DFT results

Task: estimate the PBEsol on HSE06 geometries result for Co on Hf's site in monoclinic HfO2 in P21/c (charge +2, spin 3/2, about C1 symmetry, nucleus: Hf with 7 O at 2.02 to 2.30 Å, 3.85 Å from the atom with the most spin) (remark: hardly checked against measurements for such a metal; a lower, rearranged state exists; the ground state is unsure; another electronic state than HSE06's; the isotropic part lacks core polarization).
Answer: isotropic ¹⁷⁷Hf hyperfine coupling a -6.42 MHz and axial ¹⁷⁷Hf hyperfine coupling b (A∥ = a + 2b) -0.25 MHz